Computed values

r2SCAN gives CeNiGa (P-62m) a net magnetization of 0.0 Bohr magnetons per atom. r2SCAN predicts that CaZr4O4 (P2/m) (remark: the magnetic order is undecided) has a net magnetization of 0.1 Bohr magnetons per atom. r2SCAN gives MgSnO2(OH)2 (C2/m) a net magnetization of 0.0 Bohr magnetons per atom. r2SCAN+U+rVV10 predicts that NiVTcO7 (P213) has a net magnetization of 0.0 Bohr magnetons per atom. HSE06 predicts that Sc2O2Se (P2_1/m) has a net magnetization of 0.0 Bohr magnetons per atom. r2SCAN+rVV10 predicts that MnIn16Ga18SiAs36 (Pm) has a net magnetization of 0.0 Bohr magnetons per atom. optB86b-vdW predicts that Hf3HSe2 (Imm2) has a net magnetization of 0.0 Bohr magnetons per atom. r2SCAN+U+rVV10 gives KNiVS4 (P4_2/mnm) a net magnetization of 0.0 Bohr magnetons per atom. r2SCAN predicts that PdPS (palladium phosphide sulfide) (Pbcn) has a net magnetization of 0.0 Bohr magnetons per atom. r2SCAN gives Y2ThSiON4 (Cmc2_1) a net magnetization of 0.0 Bohr magnetons per atom. r2SCAN gives Tm2TeO6 (P321) (remark: 4f moments left out) a net magnetization of 0.0 Bohr magnetons per atom. r2SCAN+rVV10 gives PdAlTe4 (P2/m) a net magnetization of 0.0 Bohr magnetons per atom. r2SCAN gives Bi2Sn2O7 (bismuth stannate) (P2_12_12_1) a net magnetization of 0.0 Bohr magnetons per atom. r2SCAN predicts that LaIr2Ga3 (P6/mmm) has a net magnetization of 0.0 Bohr magnetons per atom. optB88-vdW gives Ag2VO3(OH) (P21) a net magnetization of 0.0 Bohr magnetons per atom. rev-vdW-DF2 gives TiNb4Mo3Te (P4/nmm) a net magnetization of 0.0 Bohr magnetons per atom. HSE06 gives Mg2Al2O5 (Pmma) a net magnetization of 0.0 Bohr magnetons per atom. r2SCAN gives BaZr2IrTe6 (C2/m) a net magnetization of 0.0 Bohr magnetons per atom. r2SCAN+U predicts that NiZr(BO3)2 (R-3) has a net magnetization of 0.0 Bohr magnetons per atom. r2SCAN+rVV10 predicts that Cs6Zn2O5 (Cm) has a net magnetization of 0.0 Bohr magnetons per atom. r2SCAN predicts that FeGe (iron germanide) (Immm) has a net magnetization of 0.0 Bohr magnetons per atom. Experimentally, FeGe (B20, P213) has a saturation moment per atom of 0.5 μB (bulk, field-saturated helimagnet). r2SCANh gives Cs2SiSb2 (Ibam) a net magnetization of 0.0 Bohr magnetons per atom. r2SCAN predicts that Sr6Ga2O8(NH2)F (C2) has a net magnetization of 0.0 Bohr magnetons per atom. r2SCAN gives Cs2Mg2(SO4)3 (P2_13) a net magnetization of 0.0 Bohr magnetons per atom. r2SCAN gives SnGe (F-43m) a net magnetization of 0.0 Bohr magnetons per atom. r2SCAN gives Sr3V2O8 (strontium orthovanadate) (R-3) a net magnetization of 0.0 Bohr magnetons per atom. HSE06 predicts that In2Al(BO3)3 (P-3c1) has a net magnetization of 0.0 Bohr magnetons per atom. r2SCAN gives Ir4Al5 (I4/mmm) (remark: the magnetic order is undecided) a net magnetization of 0.1 Bohr magnetons per atom. PBEsol gives Sr2ThIr8PbGe6Si2 (P4/mmm) a net magnetization of 0.0 Bohr magnetons per atom. r2SCAN predicts that Li3Cd2SbO6 (Fddd) has a net magnetization of 0.0 Bohr magnetons per atom. r2SCAN predicts that MgFe2Ir4Al (P4/mmm) has a net magnetization of 1.1 Bohr magnetons per atom. optB86b-vdW predicts that BiSe2 (bismuth diselenide) (C2/m) has a net magnetization of 0.0 Bohr magnetons per atom.